Computed values

C1 Si1 W2 (Pmn2_1) / DFT-PBEsol / formation energy: 0.02 eV/atom
H1 N1 Zr1 (F-43m) / DFT-r2SCAN / calculated band gap: 2.10 eV
RuIr7 (Fm-3m) / GFN1-xTB (tight binding) / lowest optical phonon at the zone centre (negative if imaginary): 87.10 cm⁻¹
Ga4 In1 P1 Sb4 (I-4) / DFT-r2SCAN / electron effective mass: 0.03 m_e
Pb3P4 (P-43m) / DFT (LDA) / volume: 24.8 Å³/atom
ScZrN (P-6m2) / DFT-HSE06 / elastic constant C33: 238.7 GPa / elastic constant C44: 41.17 GPa / Poisson's ratio (Hill average): 0.255 / longitudinal speed of sound in a polycrystal: 6.614 km/s / transverse speed of sound in a polycrystal: 3.791 km/s / elastic Debye temperature: 499.7 K
In2Ga3As4Sb (R3m), +1% biaxial strain in the (0001) plane / PET-OMAD-S (machine-learned potential) / volume: 26.4 Å³/atom
Co2 Cu1 Nb3 (P-3m1), +2% uniaxial strain along [11-20], other dimensions held / DFT-HSE06 / calculated band gap: 0.00 eV
Cu4 Ga2 Zr3 (P-62m) / DFT-HSE06 / bulk modulus: 127 GPa
zinc-blende cadmium selenide (F-43m) / PET-OMAD-S (machine-learned potential) / shear modulus (Hill average): 14.66 GPa / Young's modulus (Hill average): 40.14 GPa / elastic constant C11: 62.16 GPa / elastic constant C12: 45.61 GPa / elastic constant C44: 21.49 GPa / highest zone-centre vibration of the computed cell: 181.5 cm⁻¹ [experiment: CdSe (F-43m): Young's modulus = 53 GPa (film, on GaSb (211)B substrate, nanoindentation); CdSe (P63mc): shear modulus = 15 GPa (polycrystal, 298 K)]
O2 Sn1 Zn1 (I4_1/amd) / DFT-r2SCAN (remark: doubtful: the gap is so narrow that the bands may be inverted) / electron effective mass: 0.17 m_e
As3 Nb3 P1 Sb2 Ta3 (C2), at 6 GPa / DFT-r2SCAN / lowest optical phonon at the zone centre (negative if imaginary): 86.15 cm⁻¹
P1 Pd1 Ru1 (F-43m) / PET-OMAD-S (machine-learned potential) / bulk modulus: 223 GPa
Al2 P1 Sb1 (R3m), at 3 GPa / DFT-r2SCAN (remark: without LO-TO splitting) / highest zone-center phonon: 456 cm-1
Co1 Zr2 (I4/mmm) / r2SCAN+SOC / magnetic moment: 0.49 μB/atom
Ge2 O7 Sc1 Y1 (C2) / r2SCAN+rVV10 / formation energy: -2.86 eV/atom
HfPd3 (Pm-3m) / MVS / calculated band gap: 0.00 eV
B2 C2 Cd1 (Pnnm) / SOGGA / volume: 10.6 Å³/atom
La2 N1 Ni2 O3 (Fmmm) / PBEsol+DMFT / largest lasting moment of a d shell in the paramagnet: 0.341 μB / largest instantaneous moment of a d shell: 1.044 μB / mass enhancement of the quasiparticles: 2.017
Al3 Br2 Hg3 I1 S3 (P31m) / DFT-r2SCAN / bulk modulus: 18 GPa
N2 Sr1 Ti1 (I-42d) / DFT-PBEsol / hole mass (harmonic mean over directions): 1.260 m_e / elastic constant C11: 232.2 GPa / elastic constant C12: 73.58 GPa / elastic constant C13: 85.57 GPa / elastic constant C33: 89.78 GPa / elastic constant C44: 53.80 GPa
Co3 Ni1 Ta2 (R-3m) / DFT-r2SCAN / formation energy: -0.11 eV/atom
B2 AuMg (Pm-3m), +1.5% biaxial strain in the (001) plane / DFT-PBEsol / density of states within about 0.2 eV of the Fermi level: 0.282 states/eV per atom / mean Fermi velocity: 13.42 10⁵ m/s / energy relative to the unstrained cell: 0.952 meV/atom / mean in-plane stress, positive in tension: 0.996 GPa
D1a MoNi4 / r2SCAN+rVV10 / density of states within about 0.2 eV of the Fermi level: 0.973 states/eV per atom